Calculated properties

## indium aluminum arsenide InAl₂As₃ [Imm2], -3.6% biaxial strain in the (001) plane
r2SCAN meta-GGA results
longest As–neighbour distance in the first coordination sphere: 2.614 Å
perpendicular strain ε⊥ along the (001) normal: 3.481 %

## BAlAs2 [Pmm2], -1.5% biaxial strain in the (001) plane
HSE06 hybrid DFT results
longest As–neighbour distance in the first coordination sphere: 2.411 Å
perpendicular strain ε⊥ along the (001) normal: 1.142 %